Simulation summary

Q: What does PBE give for intermetallic Ni₃Fe(100) surface (space group No. 59) (6.0 Å film)?
A: The net moment is 1.22 μB/atom.

Task: estimate the PET-MAD-S 1.6 (machine-learned potential) result for intermetallic PdAuSn₆Bi₂(001) surface (space group No. 3) (17.6 Å film).
Answer: surface energy 0.35 J/m2